Simulation summary

adsorbate-free Mo(110), surface Mo atom (bonded to H and 10 Mo, and to C and Ru of the adsorbate; 0.1 Å above the adsorbate-free surface's top heavy atom) beside intact adsorbed (benzene)(1,3-cyclohexadiene)ruthenium, coverage = 0.89/nm2 by RPBE ΔSCF on r2SCAN+rVV10 geometries (remark: its lab check passed, but had no case like this; partly dissociated, with a bond stretched by over 18%) -> E_B(Mo 3d5/2) (E_F = 0, calibrated to one experimental line) 227.77 eV, Mo 3d5/2 BE shift from the substrate signal -0.12 eV